r2SCAN on HSE06 geometries run on gallium mononitride (GaN), Mn at the Ga position complexed with B at the Ga position (Mn_Ga–B_Ga), charge +2, spin 1, about Cs symmetry, nucleus: Ga with 4 N at 1.93 to 2.02 Å, 3.2 Å from the atom with the most spin, mean of 2 alike finished: ⁶⁹Ga quadrupolar coupling constant CQ = 23.5 MHz, site spin magnetisation (Voronoi-cell integration) = 0.007 electrons